{"formula": "caesium hexafluoroaluminate (Cs3AlF6)", "sg": "I4/m", "xc": "r²SCAN", "remark": "doubtful", "hole effective mass (harmonic mean over directions) [m0]": 8.621}